Compound  Space group  Method  Electron-phonon coupling constant λ
ScGe2  Cmcm  linear response in r2SCAN  0.50
tetragonal CaRhH2  No. 123  linear response in PBEsol  0.14
tetragonal HfTaSe  No. 129  linear response in PBEsol  0.48
Ti5AlC3H  R3m  linear response in r2SCAN  0.33
Ba5Ga5Pb  P-6m2  linear response in PBEsol  0.51
MgCu2-type LuAl2  -  linear response in PBEsol  0.37
LaY  P63/mmc  linear response in PBEsol  0.82
tetragonal RhCd2  No. 123  linear response in PBEsol  0.15
NaTl-type LiZn  -  linear response in PBEsol  0.42
hexagonal LiAlB4  No. 191  linear response in r2SCAN  0.63
LiLu2S3  Immm  linear response in PBEsol  0.32
orthorhombic Sr2ZnSi3  No. 44  linear response in PBEsol  0.47
tetragonal RuRh2H8  No. 123  linear response in r2SCAN  0.11
HfAs  Fm-3m  linear response in r2SCAN  1.16
TiNb3  Cmcm  linear response in PBEsol  1.21
tetragonal LiRuAs  No. 129  linear response in PBEsol  0.20
orthorhombic La3Pt4Zn4  No. 71  linear response in r2SCAN  0.47
orthorhombic barium monogermanide (BaGe)  No. 63  linear response in PBEsol  0.23
hexagonal SrCu2  No. 191  linear response in PBEsol  0.18
SrPtC3  P6/mmm  linear response in r2SCAN  0.25
trigonal AcTh2BiSb2  No. 164  linear response in PBEsol  0.27
tetragonal Hf3Si2  No. 127  linear response in r2SCAN  0.40
cubic TcSi  No. 221  linear response in PBEsol  0.79
tetragonal Ti2TaIn  No. 123  linear response in PBEsol  0.55